| Formula | Symmetry | Method | Result | expt. |
|---|---|---|---|---|
| YFeNi4 | Cmmm | r²SCAN + spin-orbit coupling | magneto-crystalline anisotropy energy density K_MCA 0.39 MJ/m³; anisotropy energy E_ani 0.067 meV per magnetic atom; μ₀H_K 1.6 T; magnetic hardness parameter κ 1.11; theoretical limit of the magnetic energy product (BH)_max 80 kJ/m³; magnetic polarization J (spin only) 0.63 T | YFeNi4 (P6/mmm): saturation moment per atom = 0.597 μB |
| CsCl4 | P21/c | r²SCAN+rVV10 | atomic volume 31 Å³/atom | - |
| MgAg4 | C2/m | DFT (r2SCAN) | bare conduction-electron plasma energy E_p 8.34 eV; minimum Drude plasma frequency over polarization directions 8.02 eV; energy of the lowest plasmon mode 7.35 eV; plasmonic quality factor −ε_1/ε_2 at 633 nm 6.8; solar absorptance of an opaque sample 11 %; T_vis of a 10 nm film 53 % | - |
| Ba2RuIrGe2 | P-4m2 | r²SCAN+rVV10 | imaginary part of the interband dielectric function at 0.5 eV 3.6; imaginary part of the interband dielectric function at 0.75 eV 5.3; imaginary part of the interband dielectric function at 1 eV 21; imaginary part of the interband dielectric function at 1.25 eV 24; imaginary part of the interband dielectric function at 1.5 eV 20; imaginary part of the interband dielectric function at 2 eV 9.6 | - |
| Ba2ZnH6 | Fm-3m | DFT (r2SCAN) | Ba 5p electron count per atom (filled states) 6.0; DOS-weighted average of E − E_VBM over occupied Ba 5p states -12.88 eV; Zn 3d electron count per atom (filled states) 10; DOS-weighted average of E − E_VBM over occupied Zn 3d states -6.44 eV; H 1s electron count per atom (filled states) 1.6; DOS-weighted average of E − E_VBM over occupied H 1s states -2.77 eV | - |
| Ta3Te2 | I4/mmm | r²SCAN+rVV10 | elastic constant C11 210 GPa; elastic constant C12 88.0 GPa; elastic constant C13 22.2 GPa; elastic constant C33 65.9 GPa; elastic constant C44 10.4 GPa; elastic constant C66 85.8 GPa | - |
| Li2NpPuBr8 | P-1 | r²SCAN+rVV10 | saturation magnetic polarisation J_s 0.29 T | - |
| Ti5Sn2P2 | Cmce | DFT (r2SCAN) | worst-axis ρ_0λ 44.4 ×10⁻¹⁶ Ω m² | - |
| Fr2RbCmF6 | Fm-3m | DFT (r2SCAN) | VB effective density of states at 300 K 5.1e+21 per cm³; VB1–VB2 splitting in the spin channel of the VBM 0.00 eV; magnitude of the VBM offset between spin channels 2.73 eV | - |
| KTlCdSe2 | C2/m | hybrid DFT (HSE06) | calculated direct gap E_g^dir 2.14 eV; calculated band gap with SOC 1.86 eV; calculated lowest direct bandgap including spin-orbit interaction 2.05 eV | - |
| W7Mo5 | C2/m | DFT (r2SCAN) | 5d-projected local density of states at the Fermi level per eV per tungsten atom 0.33; 4d-projected local density of states at the Fermi level per eV per molybdenum atom 0.39 | - |
| CdUMoO6 | P4_2nm | r²SCAN+U shifted to the HSE06 gap | calculated absorption onset energy minus bandgap 0.34 eV; direct optical absorption onset E_onset at 10 μm⁻¹ 2.06 eV; direct absorption coefficient at 589 nm 11 per μm; maximum theoretical PV efficiency for a 0.5-micrometer-thick absorber (direct absorption only) 22.5 % | - |
| SrLaMnTiO6 | P2/c | r²SCAN+U | 4d-projected local density of states at the Fermi level per eV per strontium atom 0.001; 5d-projected local density of states at the Fermi level per eV per lanthanum atom 0.004; 4f-projected local density of states at the Fermi level per eV per lanthanum atom 0.002; 3d-projected local density of states at the Fermi level per eV per manganese atom 0.27; 3d-projected local density of states at the Fermi level per eV per titanium atom 0.021; 2p-projected local density of states at the Fermi level per eV per oxygen atom 0.032 | - |
| NaAlNb(PO4)3 | R3c | DFT (r2SCAN) | shortest P–O bond length 1.50 Å; shortest Al–O bond length 1.88 Å; shortest Nb–O bond length 1.94 Å; shortest Na–O bond length 2.35 Å | - |
| ScNb2O6 | P2_1/c | hybrid DFT (HSE06) | size of the largest magnetic moment inside any niobium atomic sphere 0.24 Bohr magnetons | - |
| Ba2Ag2HfSe5 | C2/m | r²SCAN+rVV10 | elastic constant C11 66.8 GPa; elastic constant C12 38.4 GPa; elastic constant C13 52.7 GPa; elastic constant C22 105 GPa; elastic constant C23 42.7 GPa; elastic constant C33 96.2 GPa | - |